Calculated properties

We ran HSE12s on MnNiS2O8 in P-3m1 and found that its B0 is 103 GPa.
When WNi4Al3 in I4/mmm (on the lattice of WRu4Al3) is calculated with DFT-HSE06, the calculated band-gap energy is 0.00 eV.
When H6 Mg2 Ru1 in Fm3̄m (at 3 gigapascals) is calculated with DFT-HSE06, the calculated band-gap energy is 4.60 eV.
We ran DFT-r2SCAN on Al1 Co2 Nb2 in Immm and found that its mean atomic volume is 14.2 Å3/atom.
When C₂₆H₁₈N₄Ni in Cmc2₁ (at 3 gigapascals) is calculated with rVV10 (remark: doubtful), the effective mass of electrons is 2.15 m₀.
When copper indium diselenide in C2/m (P2/m site ordering, fraction of unlike pairs = 50%) is calculated with DFT-PBEsol, the calculated band-gap energy is 0.00 eV. When CuInSe2 (chalcopyrite, I-42d) is measured, the band gap is 1.02 eV (approximate).
We ran DFT-PBEsol on Bi1 Cu4 Sb1 Sn2 in F222 (remark: doubtful: the cell's symmetry or starting geometry may have kept it from a lower structure) and found that its cell parameter along the c axis is 10.75 Å.
We ran DFT-HSE06 on Be1 Mg2 Se1 Te2 in Imm2 and found that its longest Te bond length in the first coordination shell is 2.437 Å.
We ran DFT-PBEsol on Te3 Ti2 in R3̄ (under biaxial strain of -1.5% in the (101̄0) plane) and found that its mean atomic volume is 23.4 Å3/atom.
When Mo1 Os3 in Pmmn (under biaxial strain of -0.75% in the (100) plane) is calculated with DFT-HSE06, the DOS within ~0.2 eV of EF is 0.629 states/eV per atom, the strain-induced change in total energy is 4.037 meV/atom and the average in-plane normal stress (+ tensile, − compressive) is -6.148 GPa.
We ran PET-MAD-S 1.6 (machine-learned potential) on Au1 Mg1 Y2 in Fm3̄m (remark: without LO-TO splitting) and found that its maximum zone-center phonon frequency (no LO-TO splitting) is 233 cm^-1.
We ran DFT-r2SCAN on Ge2 O7 Sc1 Y1 in C2 and found that its effective mass of electrons is 0.48 m₀.
When Br6 Sc1 Ti1 in R3̄ is calculated with r2SCAN+SOC, the maximum spin magnetic moment on a single atom is 0.920 μB and the magnitude of the largest atomic orbital magnetic moment is 0.099 μB.
We ran DFT-PBEsol on H1 K1 Se1 in Cc and found that its calculated band-gap energy is 2.58 eV.
We ran PET-OMAD-S (machine-learned potential) on Ca3Ti2O7 in Cmc21 (-0.75% biaxial strain in the (001) plane) and found that its strain-induced change in total energy is 1.097 meV/atom and its average in-plane normal stress (+ tensile, − compressive) is -2.035 GPa.
We ran GW (G0W0@HSE06) on silicon tetrachloride in I4̄3m (at 1 gigapascals) and found that its calculated band-gap energy is 9.33 eV.